Simulation summary

Within PBE, Pb at the Al position (site 1 of 5) in Al10MoW [P312, No. 149] (3.33% Pb) is found to have an a of 4.955 Å, a unit-cell edge length c of 8.937 Å, a ⟨dNN⟩ (dopant site, 12-fold coordination) of 2.905 Å and a change in average atomic volume of 2.243 %.

niobium [Im-3m, No. 229] was studied in r²SCAN, where its a equals 3.303 Å. In the lab, it shows a = 3.307 Å (bcc).